Calculated properties

Crystal & Space group & System & Method & H2O adsorption energy with the functional used in this calculation [eV] \\
\hline
beta-MgMoO4 & C2/m & (110) surface & r2SCAN+rVV10 & -0.75 \\
cesium metaborate (CsBO2) & Pnma & (001) surface plane & r2SCAN+rVV10 & -0.80 \\